{"compound": "HfReS2Se2", "space_group": "No. 156", "system": "+3% (0001) biaxial strain", "method": "PBE+D3(BJ)", "strain normal to the (0001) plane [%]": -0.770}
{"compound": "CuGaSb2Te5", "space_group": "No. 156", "system": "+2.4% (0001) biaxial strain", "method": "PBE+D3(BJ)", "strain normal to the (0001) plane [%]": -2.714}
{"compound": "theta-NTa", "space_group": "No. 187", "system": "-2.4% (0001) biaxial strain", "method": "DFT-PBEsol", "strain normal to the (0001) plane [%]": 0.963}
{"compound": "CuNbO3", "space_group": "No. 167", "system": "-2% (0001) biaxial strain", "method": "DFT-PBE", "remark": "doubtful", "strain normal to the (0001) plane [%]": 2.433}
{"compound": "FeNiPt", "space_group": "No. 156", "system": "+1% (0001) biaxial strain", "method": "DFT-PBEsol", "strain normal to the (0001) plane [%]": -0.667}
{"compound": "GaBP2", "space_group": "R3m", "system": "+1% biaxial strain in the (0001) plane", "method": "DFT-PBE", "strain normal to the (0001) plane [%]": -0.325}
{"compound": "Ti4C3N", "space_group": "R-3m", "system": "-1% biaxial strain in the (0001) plane", "method": "DFT-PBE", "strain normal to the (0001) plane [%]": 0.504}
{"compound": "Se4SnZr", "space_group": "No. 164", "system": "-2.4% (0001) biaxial strain", "method": "PBE+D3(BJ)", "strain normal to the (0001) plane [%]": 1.495}
{"compound": "S3Se3Sn2Ti", "space_group": "No. 156", "system": "-1.5% (0001) biaxial strain", "method": "PBE+D3(BJ)", "strain normal to the (0001) plane [%]": 1.112}
{"compound": "AgAlO8Pt3", "space_group": "No. 160", "system": "+1% (0001) biaxial strain", "method": "DFT-PBEsol", "strain normal to the (0001) plane [%]": -1.084}
{"compound": "AlIn3O6", "space_group": "No. 146", "system": "+0.8% (0001) biaxial strain", "method": "DFT (LDA)", "strain normal to the (0001) plane [%]": -0.762}
{"compound": "AlC2Ti3 MAX phase", "system": "-0.5% (0001) biaxial strain", "method": "DFT-PBEsol", "strain normal to the (0001) plane [%]": 0.240}
{"compound": "GaInO6Sc2", "space_group": "No. 146", "system": "-2.25% (0001) biaxial strain", "method": "DFT-PBEsol", "strain normal to the (0001) plane [%]": 2.219}
{"compound": "Ba2LaO6Ta", "space_group": "No. 148", "system": "+1% (0001) biaxial strain", "method": "DFT-PBE", "strain normal to the (0001) plane [%]": -0.924}
{"compound": "LiMg7", "space_group": "No. 187", "system": "-1% (0001) biaxial strain", "method": "DFT-PBEsol", "strain normal to the (0001) plane [%]": 0.496}
{"compound": "Sn3SSe5", "space_group": "R3", "system": "-0.75% biaxial strain in the (0001) plane", "method": "PBE+D3(BJ)", "strain normal to the (0001) plane [%]": 0.790}
{"compound": "AuIn", "space_group": "No. 156", "system": "-2% (0001) biaxial strain", "method": "DFT-PBE", "strain normal to the (0001) plane [%]": 1.902}
{"compound": "S7Sn4Te", "space_group": "No. 156", "system": "+3% (0001) biaxial strain", "method": "r²SCAN+D3(BJ)", "strain normal to the (0001) plane [%]": -2.373}
{"compound": "HfSSe", "space_group": "No. 156", "system": "+1.5% (0001) biaxial strain", "method": "PBE+D3(BJ)", "strain normal to the (0001) plane [%]": -0.628}
{"compound": "TaNbN2", "space_group": "P-6m2", "system": "+3% biaxial strain in the (0001) plane", "method": "DFT-PBEsol", "strain normal to the (0001) plane [%]": -1.634}
{"compound": "C4Hf3Mo", "space_group": "No. 166", "system": "+0.75% (0001) biaxial strain", "method": "DFT-PBEsol", "strain normal to the (0001) plane [%]": -0.478}
{"compound": "MoSe6Te2W3", "space_group": "No. 156", "system": "-1.5% (0001) biaxial strain", "method": "PBE+D3(BJ)", "strain normal to the (0001) plane [%]": 0.615}
{"compound": "Si3Sn5", "space_group": "No. 156", "system": "+1.5% (0001) biaxial strain", "method": "DFT-PBEsol", "strain normal to the (0001) plane [%]": -0.806}
{"compound": "Na6OS5", "space_group": "No. 157", "system": "-1.5% (0001) biaxial strain", "method": "DFT-PBEsol", "strain normal to the (0001) plane [%]": 0.510}
{"compound": "GaAlN2", "space_group": "P3m1", "system": "-1% biaxial strain in the (0001) plane", "method": "DFT-PBEsol", "strain normal to the (0001) plane [%]": 0.502}
{"compound": "Al10CoMo", "space_group": "No. 148", "system": "+0.8% (0001) biaxial strain", "method": "DFT-PBEsol", "strain normal to the (0001) plane [%]": -0.516}
{"compound": "Bi2FeO6Ru", "space_group": "No. 146", "system": "-0.5% (0001) biaxial strain", "method": "DFT-PBEsol", "strain normal to the (0001) plane [%]": 0.933}
{"compound": "SSe3TiW", "space_group": "No. 156", "system": "+1% (0001) biaxial strain", "method": "PBE+D3(BJ)", "strain normal to the (0001) plane [%]": -0.360}
{"compound": "Sc2TeSe", "space_group": "P3m1", "system": "-0.8% biaxial strain in the (0001) plane", "method": "PBE+D3(BJ)", "strain normal to the (0001) plane [%]": 0.657}
{"compound": "Ag4Ge2Zr3", "space_group": "No. 189", "system": "-2% (0001) biaxial strain", "method": "DFT-PBE", "strain normal to the (0001) plane [%]": 3.049}
{"compound": "Bi2GeSb2Te7", "space_group": "No. 156", "system": "-1% (0001) biaxial strain", "method": "rev-vdW-DF2", "strain normal to the (0001) plane [%]": 1.072}
{"compound": "AgK5Se3", "space_group": "No. 189", "system": "-1.5% (0001) biaxial strain", "method": "DFT-PBEsol", "strain normal to the (0001) plane [%]": 0.034}